Simulation summary

- AuZn5 (P-62m), at 2.5 GPa: HSE minimum optical phonon frequency ω_min at the Γ point (imaginary modes negative) 91.54 cm-1
- LaCu2Ga3 (P6/mmm): MACE-MPA-0 (machine-learned potential) minimum optical phonon frequency ω_min at the Γ point (imaginary modes negative) 56.99 cm-1
- wurtzite ZnO (P63mc): DFT-LDA minimum optical phonon frequency ω_min at the Γ point (imaginary modes negative) 88.64 cm-1
- Ag2MnSnSe4 (I-42m): SevenNet-l3i5 (machine-learned potential) minimum optical phonon frequency ω_min at the Γ point (imaginary modes negative) 34.33 cm-1
- HfSi5C6 (R3): r²SCAN minimum optical phonon frequency ω_min at the Γ point (imaginary modes negative) 129.2 cm-1, ε∞ (isotropic average) 7.869, direction-averaged n(0) 2.805, refractive index difference ne − no 0.083
- GeC (germanium carbide) (R3m): r²SCAN minimum optical phonon frequency ω_min at the Γ point (imaginary modes negative) 80.78 cm-1, ε∞ (isotropic average) 7.585, direction-averaged n(0) 2.754, refractive index difference ne − no 0.026
- GaInAsSb (P3m1), (11-20) in-plane biaxial strain of +1.5%: PET-MAD-S 1.6 (machine-learned potential) minimum optical phonon frequency ω_min at the Γ point (imaginary modes negative) 27.13 cm-1
- HfTi2Ag2NiAl3 (Amm2): MACE-MPA-0 (machine-learned potential) minimum optical phonon frequency ω_min at the Γ point (imaginary modes negative) 86.55 cm-1
- Ti2WSi2 (P4/mbm): SevenNet-0 (machine-learned potential) minimum optical phonon frequency ω_min at the Γ point (imaginary modes negative) 78.06 cm-1
- ZrHgS2 (R-3m): r²SCAN minimum optical phonon frequency ω_min at the Γ point (imaginary modes negative) 19.66 cm-1
- Hf3Ti2In (Cmmm), at 1.5 GPa: GGA-PBEsol minimum optical phonon frequency ω_min at the Γ point (imaginary modes negative) 99.47 cm-1
- Ta2W2CN3 (P3m1): GGA-PBEsol minimum optical phonon frequency ω_min at the Γ point (imaginary modes negative) 95.68 cm-1, ρab (phonon-limited, 300 K) 44.47 μΩ cm, ρc (phonon-limited, 300 K) 86.10 μΩ cm, electron-phonon coupling constant λ 0.586, electron mean free path (EMFP) at 300 K 4.478 nm